Simulation summary

Al(C2H5)2(acac)* decomposition to Al(C2H5)2* and acac* over Al/Co-terminated CoAl(110), acac: acetylacetonate by harmonic transition-state theory on rev-vdW-DF2 (remark: this method missed its lab check on barriers; the program warned about an electronic state; DFT didn't follow the whole path) → log10 of the forward rate constant in s⁻¹ (200 °C) 3.1, log10 of the forward rate constant in s⁻¹ (300 °C) 4.8, log10 of the forward rate constant in s⁻¹ (400 °C) 6.1, log10 of the backward rate constant in s⁻¹ (300 °C, per site at unit coverages) 7.1, log10 of the reaction probability per collision from the gas (300 °C) -0.1
(2×1)-reconstructed Si(100) carrying one H on every dimer atom, etch step Cl2(g) → Cl (on a further Si and a further Si) + Cl (on a further Si), with the surface's Si-Si parted (the first reaction of Cl2 near the Si-Si back bond of (*Si)SiCl3; once the site has reacted with 2 HCl), in-plane supercell area: 1.18 nm2 by transition-state theory on r2SCAN+rVV10 (remark: this method missed its lab check on barriers; a lower path may exist; another bond may react more easily) → log10 of the rate of crossing the barrier in s⁻¹ (from the gas at 1 Torr, per free site, 25 °C) -0.8, log10 of the rate of crossing the barrier in s⁻¹ (from the gas at 1 Torr, per free site, 250 °C) 0.6, log10 of the rate of crossing the barrier in s⁻¹ (from the gas at 1 Torr, per free site, 600 °C) 1.5, log10 of the rate constant of crossing the barrier in s⁻¹ (from the adsorbed state, 25 °C) 5.0, log10 of the rate constant of crossing the barrier in s⁻¹ (from the adsorbed state, 250 °C) 7.9, log10 of the rate constant of crossing the barrier in s⁻¹ (from the adsorbed state, 600 °C) 9.5
polar orthorhombic (Pca21) HfO2 with La on 6.25% of the cation sites, Ce on 3.12% of the cation sites and compensating vacancies on 1.56% of the O sites, stress-free, one quasi-random Hf29La2CeO63 cell, uniform polarization reversal with the polar and spacer layers swapping roles by r2SCAN+rVV10 (remark: not checked against measurements; another path to the same state is lower) → switching barrier 82.1 meV per formula unit
InP [F-43m], in tension along [211], other stresses relaxed by DFT (r2SCAN) (remark: not checked against measurements) → engineering tensile strain at the peak stress 20 %
B2_ad → 2 B_ad step on the Si-terminated (112) slab of tetragonal MoSi2 by harmonic transition-state theory on r2SCAN+rVV10//rev-vdW-DF2 (remark: the same calculation in rev-vdW-DF2 missed its lab check on barriers; the surface itself rearranges; an adsorbed atom has sunk below the surface; the barrier may be far too high, as the path may not begin at the reactant's lowest pose; only an estimate, as no saddle converged) → log10 of the backward rate constant in s⁻¹ (300 °C, per site at unit coverages) 3.7
Mo3Ir [Pm-3n] by DFT (r2SCAN) (remark: the lattice has imaginary phonons at 295 K in one or more functionals) → lattice constant a 4.9676 Å [measured: a = 4.968 Å (A15)]
pristine copper (111) substrate, Cl atom (bonded to Sb, and to Cu of the surface; one of 2 alike) of intact adsorbed SbCl3, areal coverage of 1.14 per square nanometer by r2SCAN+rVV10 (remark: at best metastable, as a reacted form is lower) → bond length Cl-Sb 2.45 Å, bond length Cl-Cu (to the surface) 2.55 Å, height above the adsorbate-free surface's top heavy atom 2.6 Å
a-Al2O3 slab with 7.2 surface OH per nm², reaction O-H* + InCp → O-In* + CpH (InCp = (cyclopentadienyl)indium), 1.11 nm² periodic slab model by HSE06-D3(BJ)//r2SCAN+rVV10 (remark: r2SCAN+rVV10 missed its lab check on barriers; one patch of a glass that a learned potential made; the slab has a lower form) → transition-state energy (relative to the separated reactants) -0.14 eV